Simulation summary

HSE06 predicts that Si_{Ge}–Al_{Ge} in alpha-quartz GeO2 (charge +1, spin 1, about C1 symmetry, nucleus: Si with 4 O at 1.60 to 1.70 Å, part of the defect, 4.53 Å from the atom with the most spin) (remark: the isotropic part lacks core polarization) has a principal ²⁹Si hyperfine value (smallest in size) of 13.6 MHz, a principal ²⁹Si hyperfine value (middle in size) of 14.3 MHz and a principal ²⁹Si hyperfine value (largest in size) of 15.1 MHz.

transition-state theory on RPBE with PBEsol's prefactor predicts that a single Ru adatom at a square-microfaceted A step of Ru(0001) whose edge has Mn in every third site (remark: the same calculation in r2SCAN+rVV10 missed its lab check on barriers; the added element's arrangement is assumed) has a rate per path of hopping along the step's foot (25 °C) of 4.5e-10 s⁻¹, a rate per path of hopping along the step's foot (100 °C) of 1.2e-05 s⁻¹, a rate per path of hopping along the step's foot (250 °C) of 1.3 s⁻¹ and a rate per path of hopping along the step's foot (400 °C) of 840 s⁻¹.

r2SCAN+rVV10 predicts that Cl at the Mo(110)/bilayer graphene coincidence interface (one solute per 1.12 nm² of interface, 16:22 surface-cell match, rotation angle 6.2°, graphene under -0.1% and -2.6% in-plane strain) (remark: not checked against measurements; an idealized interface, with no sites tried inside the graphene; a lower, rearranged form isn't counted) has a free-surface segregation energy from a substitutional site in bulk Mo (negative if bound) (solute on the graphene fracture surface) of -2.97 eV.

one-shot HSE06 on r2SCAN+rVV10 orbitals and geometries gives a substrate-free HfO2 film 6 cation layers thick, cut parallel to the (100) plane of the cubic Fm-3m crystal (H2O adsorbed on both faces, 1 per 25 Å² on each) (remark: the same calculation in r2SCAN+rVV10 missed its lab check; the film left that phase as it relaxed, and what it became depends on the search; the bare film was held to its symmetry) an energy change from the bare film (per H2O taken up, negative if favorable) of -4.231 eV.

r2SCAN+rVV10 predicts that a wurtzite-type Al0.86B0.14N(0001) layer contacted on both sides by grounded WSi2(110) electrodes (8 cation planes thick, ordered alloy with zigzag chains of the rarer cation, tetragonal WSi2 strained to fit the film, single domain) (remark: not checked against measurements) has a lower principal strain of the electrode to fit the film (positive if tensile) of 2.1 % and a higher principal strain of the electrode to fit the film (positive if tensile) of 3.1 %.

r2SCAN+rVV10 gives SiH2Cl2 adsorbed on the clean Cu(110) surface (molecular adsorbate, areal density 0.93 nm⁻²) (remark: at best metastable, as a reacted form is lower in r2SCAN+rVV10) a net Bader charge on the adsorbate of -0.56 e and a work function change on adsorption of 0.19 eV.

transition-state theory with Eckart tunneling on r2SCAN-D4//ωB97X-D3(BJ) gives the gas-phase protolysis Al(CH3)2Cl + HBr → Al(CH3)BrCl + CH4 (remark: the same calculation in ωB97M-V missed its lab check on rates) a log10 of the rate constant in cm³ molecule⁻¹ s⁻¹ (100 °C, high-pressure limit) of -12.2, a log10 of the rate constant in cm³ molecule⁻¹ s⁻¹ (200 °C, high-pressure limit) of -12.3, a log10 of the rate constant in cm³ molecule⁻¹ s⁻¹ (300 °C, high-pressure limit) of -12.4 and a log10 of the rate constant in cm³ molecule⁻¹ s⁻¹ (400 °C, high-pressure limit) of -12.4.

r2SCAN + T-matrix and Boltzmann transport gives Fe_{i} in α-Al2O3 (defect conc. 1E20/cm3, q = +1, 3 unpaired e⁻, directional avg., excl. free-carrier scattering) (remark: this method missed its lab check on dopants that give free carriers; the defect's scattering is probably a little low; leaves out scattering by the defect's spin or reorientation) a reduction of the lattice thermal conductivity at 300 K of 29 % and an added thermal resistivity at 300 K of 10 m K/kW.

rev-vdW-DF2 predicts that the reaction HfCp(NH)Cl3* → HfCpCl3* + NH* on Hf/N-terminated HfN(100) (remark: this method missed its lab check) has an activation barrier from the adsorbed reactant of 2.03 eV.

PBEsol on HSE06 geometries predicts that Sn_{Si}–S_{O} in low quartz (O2Si) (charge +1, spin 1/2, about C1 symmetry, nucleus: O with 2 Si at 1.61 to 1.62 Å, 2.99 Å from the atom with the most spin) has an isotropic ¹⁷O hyperfine coupling a of -5.01 MHz, an axial ¹⁷O hyperfine coupling b (A∥ = a + 2b) of -4.00 MHz, a quadrupole coupling eQVzz/h of ¹⁷O of -5.06 MHz and a net spin on the atom (in its Voronoi cell) of 0.025 electrons.

r2SCAN+rVV10 gives the reaction Si-O + NH3 → Si-NH2 + H-O of one molecule with one Si-O bond in BSG (Si30B8O72, B:Si = 4:15) (attack on Si bonded to 4 O, cleaving one typical 1.61 Å bond to O that bridges 2 Si at 148°) (remark: the glass is a bond-switching model) a calculated gap of the cell at Γ (before the molecule comes) of 6.20 eV, a calculated gap of the cell at Γ (with the molecule beside it, before it reacts) of 4.65 eV, a calculated gap of the cell at Γ (at the transition state) of 5.17 eV and a calculated gap of the cell at Γ (in the product) of 5.54 eV.

HSE06 ΔSCF on r2SCAN+rVV10 geometries predicts that a C atom (in C5H5; bonded to H and 2 C; one of 3 alike) of reacted MgCp2 (turned into C10H10ClMg (with Cl from the slab, on Cl and Si)) on Si0.5Ge0.5(100)-2×1 with 1 ML of Cl (one on every dimer atom) (coverage = 0.82/nm2) (remark: its lab check passed, but had no case like this; one random arrangement of the alloy; other products may be lower; less sure, as electrons probably drifted into a level that the hole pulls down) has a core-level C 1s binding energy (from the vacuum level of the adsorbate-free surface, calibrated to one measured line) of 289.82 eV.

LC-ωPBE-D3(BJ)/SMD//B3LYP-D4 gives H3PO4-mediated Zr–O bond scission in the ZrO2 model cluster Zr(OH)3-OZr(OH)3 in water (pathway with the entering group first bound to the metal, at 1 M etchant with 2 more explicit waters) (remark: this method missed its lab check; includes the metal's uptake of water; the metal may hold too few waters; forms with a further bridge, which can be much lower, were left out) a Gibbs energy of the reactant complex relative to the separated reactants (25 °C) of -77.0 kJ/mol, a Gibbs energy of the first transition state relative to the separated reactants (Zr-O forms, 25 °C) of -70.0 kJ/mol, a Gibbs energy of the first intermediate relative to the separated reactants (with the bond whole and a new group other than water on the metal, 25 °C) of -109.3 kJ/mol, a Gibbs energy of the second transition state relative to the separated reactants (H transfer, 25 °C) of -95.2 kJ/mol, a Gibbs energy of the second intermediate relative to the separated reactants (with the bond whole and a new group other than water on the metal, 25 °C) of -120.1 kJ/mol and a Gibbs energy of the third transition state relative to the separated reactants (Zr-O forms, 25 °C) of -118.8 kJ/mol.

DD-r2SCAN gives Co on Al's site in rhombohedral LaAlO3 (R-3c) (net spin 2 μB at charge 0 and 3 μB at charge -1, in a metastable form at charge 0) (remark: a lower electronic state was found) a mass-weighted displacement ΔQ between the charge states (0/-1) of 1.76 amu^½ Å and a largest displacement of an atom between the charge states (0/-1) of 0.14 Å.

r2SCAN+rVV10 gives F on S's site in free-standing monolayer WS2 (2H) under 2% biaxial tension (remark: not checked against measurements) a formation energy when neutral (from F2 gas and α-S) of -0.17 eV.

ωB97M-V/SMD//B3LYP-D4 gives H2SO4-mediated W–O bond scission in the WO3 model cluster WO2(OH)-OWO2OH in water (1 M pre-complexed etchant, +3 explicit H2O, new metal-ligand bond forms first) (remark: this method missed its lab check; the metal has fewer neighbors than in many solids, so may react far more easily than its film; the metal may hold too few waters; ωB97M-V's barriers on metals are below measured ones; forms with a further bridge, which can be much lower, were left out) a gas-phase electronic part of the Gibbs energy barrier at 25 °C of 23.0 kJ/mol, a continuum solvation part of the Gibbs energy barrier at 25 °C of 18.9 kJ/mol, a zero-point part of the Gibbs energy barrier at 25 °C of -5.1 kJ/mol, a thermal enthalpy part of the Gibbs energy barrier at 25 °C of -0.7 kJ/mol and an entropic (-TΔS) part of the Gibbs energy barrier at 25 °C of 0.3 kJ/mol.

HSE06 predicts that Co_{Ti} in antiferrodistortive O3SrTi (overall spin moment 2 μB when the defect charge is +1, 1 μB when it is 0) (remark: the same atoms are lower as another defect; the spin is unsure; depends on the cell's size; may include a distortion of the host itself; such barriers missed their lab check, and real ones can be far lower) has a classical capture barrier from the configuration-coordinate curves (electron capture at charge +1) of 1.34 eV, a Marcus capture barrier (electron capture at charge +1) of 1.30 eV, a classical capture barrier from the configuration-coordinate curves (hole capture at charge 0) of 0.06 eV and a Marcus capture barrier (hole capture at charge 0) of 0.06 eV.

r²SCAN gives grain boundary diffusion of P along the Σ3(112)[1-10] symmetric tilt boundary of fcc Ir (remark: this method missed its lab check) a segregation energy from its most stable site in bulk Ir (negative if bound) of -1.37 eV.

rev-vdW-DF2 predicts that an ordered monolayer of the thiol C11H24S (R-SH → RS* + ½ H2, R = undecyl) on bare Al(111) surface (Γ = 3.63 molecules nm⁻², 1/cell) (remark: this kind of calculation missed its lab check) has a monolayer thickness (from the uncoated surface's top atom to the molecules', not counting H) of 11.6 Å.

HSE06 on r2SCAN+rVV10 geometries predicts that wurtzite AlN with Mg and Hf substituting for 25% and 25% of all cations, respectively, and confined to every second (0001) plane (zero stress, Al24Mg12Hf12N48 supercell, lowest-energy unconstrained polarization switching path found for 48 formula units) has a calculated band gap (at the transition state) of 3.2 eV.

r²SCAN predicts that an O atom (bonded to 3 In and 1 Zn at 2.12 to 2.28 Å) in amorphous ternary oxide containing indium and zinc in a mole ratio of 1 to 2 (quenched, defect-free, sample ID 6) (remark: such values missed their lab check; a learned potential made the glass) has a quadrupole coupling C_Q of ¹⁷O of -2.79 MHz and a field-gradient asymmetry η of 0.79.

harmonic transition-state theory on optB88-vdW//rev-vdW-DF2 predicts that the surface reaction CH3OH* + I* ⟶ CH3O* + HI* on the Mo(111) slab (remark: the same calculation in rev-vdW-DF2 missed its lab check on barriers) has a log10 of the forward rate constant in s⁻¹ (200 °C, per site at unit coverages) of 0.4, a log10 of the forward rate constant in s⁻¹ (300 °C, per site at unit coverages) of 2.6, a log10 of the forward rate constant in s⁻¹ (400 °C, per site at unit coverages) of 4.2 and a log10 of the backward rate constant in s⁻¹ (300 °C, per site at unit coverages) of 13.1.

r²SCAN gives an O atom (neighbours Ga at 1.85 Å (which has 2 O), Ga at 1.92 Å (5 O), In at 2.16 Å (6 O); 2.54 Å from the defect) at an O vacancy with one H 2.7 Å away (charge -1; as H on metal; the missing O was bonded to 1 In, 1 Ga and 1 Zn; the metals nearest to the vacant site are In at 1.3 Å, Ga at 1.6 Å, Zn at 2.7 Å, In at 3.1 Å and Ga at 3.4 Å) in amorphous InGaZnO4 (cooled at 270 K/ps) (remark: not checked against measurements; a learned potential made the glass; metals trap two of the electrons, and in HSE06 such forms are almost never as stable as charge +1; without the cell's charged background, about 0.2 eV higher per unit of positive charge; with the core hole its sign may differ) an initial-state O 1s binding-energy shift (relative to its element's mean in the defect-free film) of 0.03 eV and an initial-state O 1s binding-energy shift (relative to the same atom without the defect) of 0.48 eV.

r2SCAN+rVV10//rev-vdW-DF2 predicts that the reaction Rh(acac)(cod)* → Rh(cod)* + acac* on Rh(211) precovered with 4.5 Si per nm² (1.78 nm² cell, acac: acetylacetonate, cod: 1,5-cyclooctadiene) (remark: the same calculation in rev-vdW-DF2 missed its lab check on clean surfaces' barriers; only an estimate, as no saddle converged; the slab's lower magnetic state isn't used) has an activation barrier from the adsorbed reactant of 0.34 eV and an energy of the transition state relative to the gas-phase reactant of -3.68 eV.